DFT (r2SCAN) run on tetragonal Cu3Sb in P4/nmm, #129 finished: shear elastic modulus = 20 GPa, Young's modulus (Y) = 51 GPa
r²SCAN+rVV10 run on triclinic GdAg12Cd5GaSn5Te12Se12 in P1, #1 (remark: the magnetic order is undecided) finished: highest magnetic moment on any atom = 6.97 Bohr magnetons, magnetic polarization J = 0.06 T, E(lowest non-FM order) − E(FM) = 0.0 meV per magnetic atom